DFT results

Formula  Symmetry  System  Theory  Remark  Result
GeSiO4  I-4  -  DFT-PBEsol  doubtful  mean nearest-neighbour distance 1.661 Å
tetragonal zirconium iron boride (Zr2FeB2)  P4/mbm, no. 127  -  WC  -  density of states within about 0.2 eV of the Fermi energy 0.380 states/eV per atom; spin polarization around the Fermi energy -0.84 %; maximum spin magnetic moment on a single atom 0.426 μB
Si2GeO6  C222  at 2.5 GPa  DFT-PBEsol  -  unit-cell parameter a 5.111 Å; b-axis length 8.948 Å; c lattice constant 5.649 Å; mass density 2.890 g cm⁻³; mean nearest-neighbour distance 1.624 Å; shortest O–X distance (X in the first shell) 1.607 Å
tetragonal cesium sodium tantalum oxide (CsNaTa2O6)  P4/mmm, no. 123  -  SevenNet-l3i5+D3(BJ) (machine-learned potential)  without LO-TO splitting  ω_max(Γ) 827 cm⁻¹